Calculated properties

formula & symmetry & case & theory & remark & result & expt. \\
\hline
ScNiC2 & P4/nmm & (100) surface, 8.3 Å film & DFT (PBEsol) & - & D(E) averaged from about 0.2 eV below to about 0.2 eV above E_F 0.494 states/eV per atom & - \\
MnFeB₂ & Amm2 & (010) surface plane, 5.8 Å thin film & HISS & doubtful & work function 4.05 eV & - \\
La₅Ni₅Cu₂ & C2/m & lanthanum-site strontium (Sr_La) (11-fold site), sublattice concentration 1/15 & r2SCAN+SOC & - & D(E) averaged from about 0.4 eV below to about 0.4 eV above E_F 0.658 states/eV per atom & - \\
C40 TiSi2 & P6222 & (0001) surface, 6.5 Å film & HSE03 & - & work function 3.75 eV & TiSi2 (Fddd): work function = 4 eV \\